formula	system	theory	remark	mean Bader charge of the Ge bonded to it (before the kick) [e]
OH/H co-terminated Ge(100)-(2×1), one of each per dimer, OH aligned on one side of the row	recoil ejection of H from the surface, 1.28 nm² slab at 0 K, H launched along the outward normal from 0.66 Å below the top atom, 1 bond to substrate Ge	r2SCAN	Bader's method divides the host's own bonds unreliably	0.28